With scalar-relativistic r²SCAN, we obtain for the Lu + Re system (two neutral atoms in free space) (lowest-lying state found, rV(r)/(Z_1Z_2) in atomic units) (remark: not checked against measurements) a φ(r = 0.9 Å) of 0.00511 and a φ(r = 1 Å) of 0.00333.